Computed values

Compound	Symmetry	Case	Theory	Remark	Result	expt.
Zr-Ir-Hg compound ZrIrHg	Cmcm, #63	-	DFT-LDA	-	density 15.12 g/cm³; energy above competing phases 81 meV/atom; states at Fermi level 0.33 per eV per atom	-
cobalt telluride CoTe	P4/nmm, #129	-	DFT-LDA	-	bulk modulus 54 GPa	-
TlVTeO6	P-31c	-	r2SCAN meta-GGA	-	volume 15.5 Å³ per atom	-
ZnSbO$_3$F	Cm, #8	-	r²SCAN+rVV10	-	shear modulus 71 GPa; Young's modulus 188 GPa	-
iron boride FeB$_2$	Cmcm, #63	-	r2SCAN meta-GGA	-	net moment 0.00 μB per atom	-
Li$_3$Tc$_2$O$_8$F	Pnma, #62	-	r²SCAN+rVV10	-	volume 13.0 Å³ per atom	-
osmium beryllium silicide OsBeSi	Ama2, #40	interstitial hydrogen atom	r2SCAN meta-GGA	-	binding energy of one added H atom -1.56 eV; volume that one added H atom takes up 3.4 Å³; change of the cell's net moment with one H atom added 0.00 μB	-
tantalum niobium nitride TaNb$_2$N$_3$	P$\bar{6}$m2, #187	-	DFT (PBEsol)	-	bulk modulus 346 GPa	-
tin niobium oxide SnNbO$_4$	Cmmm, #65	-	r²SCAN+rVV10	-	density 6.35 g/cm³; energy above competing phases 111 meV/atom; cohesive energy 5.96 eV/atom	-
D023 MnPd$_3$(114) surface	-	-	r2SCAN meta-GGA	-	surface energy 1.51 J/m²	-
zinc beryllium telluride ZnBeTe$_2$	I$\bar{4}$2d, #122	-	r2SCAN meta-GGA	-	theoretical least direct gap 2.47 eV	-
Nb$_2$CSe$_2$	P6$_3$mc, #186	-	r²SCAN+rVV10	-	net moment 0.00 μB per atom	-
PbMg15Te16	I-43m	interstitial H	the study of a defect (r²SCAN, against HSE06's band edges)	-	defect's formation energy in mid-gap, under the growth that favours it 1.40 eV	-
BaNb2O4	Pbcm	gap: HSE06, wavelength: 589, thickness: 500	r²SCAN with independent particles and HSE06's gap, at long wavelengths	-	long-wave refractive index by independent particles 2.79; long-wave birefringence by independent particles 0.686	-
aluminum sulfide Al$_2$S$_3$	R3m, #160	-	HSE06+D3	-	theoretical least direct gap 3.27 eV; density 2.67 g/cm³; energy above competing phases 39 meV/atom	Al2S3 (P61): band gap 4.1 eV; Al2S3 (wurtzite): density 2550 kg/m³
Li-Rh-Cu-In compound LiRh$_3$Cu$_4$In$_8$	Pm$\bar{3}$m, #221	(110) surface plane	r2SCAN meta-GGA	-	adsorption energy of whole CO2 in r2SCAN -0.94 eV	-
WMo2Ni3Pd3	Pmmn	-	r2SCAN meta-GGA	-	shear modulus 100 GPa; Young's modulus 265 GPa	-
titanium oxide Ti$_2$O$_3$	Immm, #71	(103) surface plane, on: cation, u: Ti 2.5	r²SCAN+U with 2.5 eV on Ti	with the H2O split	adsorption energy of H2O on a metal or metalloid ion -0.98 eV; adsorption energy of CO on a metal or metalloid ion less that of H2O 0.24 eV	-
lithium germanide Li$_3$Ge	R$\bar{3}$m, #166	(0001) surface plane, slab: large	r2SCAN meta-GGA	-	adsorption energy of H by r2SCAN -0.10 eV; adsorption energy of CH3 by r2SCAN 0.60 eV; adsorption energy of H less that of CH3 by r2SCAN -0.70 eV	-
Ni-Rh compound NiRh$_3$	Pm$\bar{3}$m, #221	-	r2SCAN meta-GGA	-	largest atomic moment 1.04 μB; magnetisation 0.59 T; size of the spin polarisation at Fermi level 34 %; lead of parallel spins over the best other order 45.8 meV per magnetic atom	-
Zn2NHF2	Cc	-	r2SCAN meta-GGA	-	energy of formation -1.38 eV per atom	-
lithium aluminum oxide Li$_{12}$Al$_{13}$O$_{26}$	P$\bar{1}$, #2	(001) surface plane	r2SCAN meta-GGA	-	surface energy 1.38 J/m²	-
MgAgIn	F-43m	-	r2SCAN meta-GGA	-	net moment 0.00 μB per atom	-
gadolinium uranium oxide GdUO$_4$	I4$_1$/amd, #141	-	HSE06 hybrid DFT	-	theoretical least direct gap 2.71 eV	-
Zn2SiS4	I-4	-	r2SCAN meta-GGA	-	bulk modulus 53 GPa	-
calcium tin telluride Ca$_3$Sn$_2$Te$_4$	R$\bar{3}$m, #166	(10$\bar{1}$7) surface plane	r2SCAN meta-GGA	-	work function 4.52 eV	-
lead copper tungsten oxide PbCu$_7$W$_8$O$_{32}$	C2, #5	-	r²SCAN+U	-	lead of parallel spins over the best other order -2 meV per magnetic atom	-
HgZnSe2	I-42d	(110) surface	r²SCAN+rVV10	-	ionization potential 5.75 eV	-
TlSr$_{16}$Bi$_8$Sc$_6$RhO$_{48}$(110) surface	P$\bar{1}$, #2	-	r2SCAN meta-GGA	may be polar	surface energy 1.15 J/m²	-
Li-Ru-Bi compound Li$_7$RuBi	P3m1, #156	-	DFT (PBEsol)	-	net moment 0.00 μB per atom	-
Ag$_2$CuSbS$_4$	I$\bar{4}$2m, #121	neutral copper vacancy	r2SCAN meta-GGA	-	change of the net moment by a vacancy 0.00 μB	-
nickel vanadium tungsten oxide Ni$_4$VW$_3$O$_{16}$	C2, #5	-	r2SCAN meta-GGA	-	density 7.36 g/cm³; energy above competing phases 32 meV/atom; cohesive energy 5.80 eV/atom	-